First-principles data

formula	space group	method	remark	calculated energy gap [eV]
Pr₅GdO₈	P3m1	HSE	4f levels left out	1.25